Calculated properties

## Bi₂MnTe₄, tin substitutional on bismuth in a sheet, 12.5% Sn-doped
HSE06 results
computed largest energy gap near the Fermi level: 0.655 eV
computed E_gap (HOMO-LUMO): 0.000 eV
net spin magnetisation per cell: 19 μB
maximum site-projected spin moment: 4.489 μB